Calculated properties

According to LDA, a Sb_Si center in Zr2Ge3SiN8 (#160) (1 out of 4) (remark: doubtful: it includes the strain energy of another functional's geometry) has a ΔE_sub of 3.82 eV.
At the MS0 level, a Ta_Sc center in thortveitite-type scandium disilicate (1 out of 6) (remark: doubtful: it includes the strain energy of another functional's geometry) shows a ΔE_sub of 6.14 eV.
According to r2SCAN+SOC, Pb substituting for S (site 1 of 3) in Cu2C3S3 (P-1) (1 in 12) (remark: doubtful: it includes the strain energy of another functional's geometry) has a ΔE_sub of 1.89 eV.
According to GGA-PBEsol, an As_O center (site 6 of 6) in ZrHf3Sr4O12 (#2) (1 out of 24) (remark: doubtful: two programs disagree under PBEsol) has a ΔE_sub of 8.29 eV.